Computed values

KLaZrSnO6 in I-4 by TPSS (remark: doubtful: it includes the strain energy of another functional's geometry) => energy of mixing from KLaSn2O6 and KLaZr2O6 in the I-42m structure -13.98 meV/atom